| Compound | Symmetry | System | Theory | Remark | Result |
|---|---|---|---|---|---|
| ordered Cd$_{0.5}$Hg$_{0.5}$Te | P$\bar{4}$m2, tetragonal | under uniaxial strain of +2% in the [100] direction | DFT-PBEsol | - | unit-cell parameter c 6.390 Å; ρ$_{calc}$ 6.813 g/cc; mean NN distance 2.819 Å; distance from mercury to the closest atom in its first coordination shell 2.824 Å; first-shell Hg bond distance (max.) 2.832 Å; mean transverse normal strain -0.708 % |
| ordered Sn$_{0.5}$Ge$_{0.4}$Si$_{0.1}$ | R3m, rhombohedral | - | AM05 | - | electronic density of states near the Fermi level (within about 0.2 eV) 0.129 states/eV per atom |
| InBAsSb | Pm, monoclinic | - | SevenNet-0 (machine-learned potential) | without LO-TO splitting | highest optical phonon frequency at Γ 626 cm^-1 |
| hafnium diselenide | - | 2D form | DFT-PBEsol | - | electron affinity 5.03 eV |